First-principles data

DFT-HSE06 predicts that the Ce_Al defect in YAG (YAG) in No. 230 (on the 16a site with 6 O neighbours at a mean 1.92 Å) (remark: not checked against measurements) has a zero-phonon transition energy for hole capture by the q = 0 defect of 3.75 eV, a structural relaxation energy after a defect of charge 0 captures a hole of 1.19 eV, a mean energy of the phonons coupled to hole capture by a centre of charge 0 of 78 meV, a lower bound on the Huang–Rhys factor S for hole capture in charge state 0 of 15.2, a classical barrier height E_b for nonradiative h⁺ capture at q = 0 of 1.38 eV and a PL peak position for radiative hole capture by the 0 charge state of 2.56 eV. DFT-PBEsol gives w-AlN:Y with Y at 8.33% of cation sites ((0001) film at 0% biaxial strain, one quasi-random Al44Y4N48 cell, uniform polarization reversal through the layered hexagonal structure) (remark: the same calculation in r2SCAN+rVV10 missed its lab check; real films switch at far lower fields) an intrinsic coercive field from the maximum slope of the switching path, forward of 31.8 MV/cm and an intrinsic E_c from the steepest slope of the path (backward) of 31.9 MV/cm. r2SCAN+rVV10//rev-vdW-DF2 predicts that the reaction Cu(hfac)(cod)* → Cu(cyclo[CH2CH2CHCHCH2CHCHCH])(hfac)* + H* on Al-terminated θ-CuAl2(001) precovered with 3.8 C2H5 per nm² (1.83 nm² cell, cod: 1,5-cyclooctadiene, hfac: hexafluoroacetylacetonate) (remark: the same calculation in rev-vdW-DF2 missed its lab check on clean surfaces' barriers; the surface itself rearranges; the layer rearranges into a higher form than its reference, and a lower one may exist; it binds differently on the clean surface) has an E_TS(covered) − E_TS(clean), both relative to the gas phase of 0.55 eV. transition-state theory with Eckart tunneling on ωB97M-V//ωB97X-D3(BJ) predicts that the gas-phase protolysis Si(CH3)3(N(CH3)2) + HBr → SiBr(CH3)3 + HN(CH3)2 (remark: this method missed its lab check on rates; overstated, as the saddle lies below the reactants) has a log10(k_∞/cm³ molecule⁻¹ s⁻¹) at 100 °C of -15.8, a log10(k_∞/cm³ molecule⁻¹ s⁻¹) at 200 °C of -15.5, a log10(k_∞/cm³ molecule⁻¹ s⁻¹) at 300 °C of -15.3 and a log10(k_∞/cm³ molecule⁻¹ s⁻¹) at 400 °C of -15.2. DFT-r2SCAN predicts that a Ga atom (with a share of the trapped electrons; neighbours O at 1.89, 1.89 and 1.99 Å; nearest metal Zn at 2.50 Å; 1.43 Å from the defect) at an O vacancy with one H 2.4 Å away (charge -1; as H on metal; the missing O was bonded to 2 Ga and 1 Zn; the metals nearest to the vacant site are Zn at 1.4 Å, Ga at 1.4 Å, Ga at 2.0 Å, Zn at 3.4 Å and Zn at 3.7 Å) in amorphous InGaZnO₄ cooled from the melt at 3 K/ps (remark: such values missed their lab check; a learned potential made the glass; it may ionize in a larger cell; metals trap two of the electrons, and in HSE06 such forms are almost never as stable as charge +1) has a ⁷¹Ga NMR quadrupolar coupling parameter C_Q of -23.8 MHz and an EFG tensor asymmetry of 0.74. RPBE//rev-vdW-DF2 predicts that AlH(CH₃) adsorbed on the mixed aluminum/rhodium-terminated (110) face of RhAl already carrying 15.8 aluminum adatoms per square nanometer (1.01 nm² cell) (remark: the same calculation in rev-vdW-DF2 missed its lab check on clean surfaces; the surface itself rearranges; an adsorbed state may be short-lived) has a formation energy with respect to solid Al and gas-phase CH₄ of 0.48 eV. HISS predicts that interstitial oxygen near the interfaces of a ZrO₂/SiO₂ bilayer dielectric on Si(001) (0.9 Å into the amorphous SiO2 from interface 1, the upper (001) face of Si against SiO2, bonded to 2 Si at charge +1, bonded to 2 Si at charge -2) (remark: one site in one model; its rebonding leaves an atom further out short of a bond; the defect moves or rebonds away from this site; not converged with the cell's size; the same calculation in HSE06 missed its lab check) has a spacing of the (q/q−1) and (q+1/q) charge transition levels, U_eff = ε(q/q−1) − ε(q+1/q), at q = 0 of 0.63 eV. PBE0-D3(BJ)/SMD//B3LYP-D4 predicts that the aqueous cleavage of the Si-Si bond of Si(NH2)3-SiH3 (a cluster model of silicon-rich nitride) by water (3 further explicit waters, in pure water, associative path) (remark: this method missed its lab check) has a relative free energy of the product complex (PC) at 25 °C, with the sum of the isolated reactants set to zero of -105.2 kJ mol⁻¹. DFT-r2SCAN predicts that I migration by the interstitial mechanism in NiSi in Pnma (at rest I takes a site of Si and pushes that atom out) (remark: not checked against measurements; the lowest interstitial has a host atom off its site, which may take a high barrier to reach; the small cell strains the interstitial, raising its energy; the small cell strains the saddle, raising its energy) has a migration barrier for 3D diffusion without ZPE correction of 2.40 eV and a ZPE-corrected migration barrier for 3D diffusion of 2.39 eV. RPBE//rev-vdW-DF2 gives the decomposition of surface-bound CH₃CH₂I to surface-bound CH₃CHI and H on Ir(111) with 7.8 coadsorbed Cl atoms per nm² (1.03 nm² cell) (remark: the barrier may be too high, as the path starts above the reactants' lowest state; the layer rearranges into a higher form than its reference, and a lower one may exist; the search may have missed a lower arrangement of the layer) a reverse activation barrier from the separately adsorbed products of 0.72 eV, a transition-state energy relative to the gas-phase reactant of 2.91 eV and an E_TS(covered) − E_TS(clean), both relative to the gas phase of 2.07 eV. DFT-PBEsol gives interstitial B at the Si-terminated NiSi₂(111)/N-terminated TiN(111) coincidence interface (one solute atom per 0.88 nm², matched at 7:12 surface cells, rotated by 10.9°, TiN strained by -2.8% and -2.8%) (remark: the same calculation in r2SCAN missed its lab check; an idealized interface, with no sites tried inside the TiN; the conductor would break within itself first; the fracture surfaces are metastable) an effect of solute on work of separation, per solute atom, Rice-Wang (positive = cohesion-enhancing, negative = embrittling), TiN-side fracture surface carrying the solute of -2.57 eV. DFT-HSE06 gives Crᵢ–Au_Si in silicon (in its lowest form at each charge) a lowest eigenvalue of the elastic dipole tensor in charge state 0 (positive for lattice expansion) of 2.9 eV, a P_2 (q = 0), elastic dipole tensor eigenvalue with P_1 ≤ P_2 ≤ P_3 (positive for expansion) of 2.9 eV and a largest eigenvalue of the defect force-dipole tensor at charge 0 (positive when the defect expands the lattice) of 12.8 eV. PBEsol ΔSCF on r2SCAN+rVV10 geometries gives a Si atom (bonded to 3 H, and to O of the surface) of intact adsorbed SiH4 on hydroxylated wurtzite ZnO(0001), with 5.6 bridging OH per nm² (coverage 0.92 per nm²) (remark: its lab check passed, but had no case like this; the slab has an unscreened polarization field; the slab's own field lowers the top's lines by roughly 0.2 eV against the substrate's; at best metastable, as a reacted form is lower; a bond of the surface opens) a Si 2p3/2 BE (vs. E_vac of the adsorbate-free surface, one-point calibration to experiment) of 104.14 eV. DFT-HSE06 gives the Zn_Si defect in zinc blende Si₀.₅Ge₀.₅ in No. 216 (an ordered alloy, net spin 2 μB at charge 0 and 1 μB at charge -1) (remark: the spin is unsure; depends on the cell's size; from an extrapolated curve; such barriers missed their lab check, and real ones can be far lower) a classical hole capture barrier at charge -1 from the configuration coordinate diagram of 0.14 eV. PBEsol ΔSCF on r2SCAN+rVV10 geometries predicts that an Al atom (bonded to C and Cl, and to 3 Co of the surface) of intact adsorbed AlMe2Cl on bare Co(0001) (coverage 1.19 per nm²) (remark: not checked against measurements; partly dissociated, with a bond stretched by over 18%; at best metastable, as a reacted form is lower) has a ΔBE(Al 2p3/2) vs. Al bonded to 2 C and Cl in AlMe2Cl(g) (adsorbate-free surface work function added) of -2.18 eV. rev-vdW-DF2 gives the band of the W-F stretch of F bonded to W (one mode per cell) at the reacting site after the step WF6 → WF5* + F* on Ru(0001) + 1/4 ML O (hcp hollows, 2×2) (1.0 nm² cell) (remark: the product may have lower forms) an average bond length for the stretching mode of 1.885 angstrom.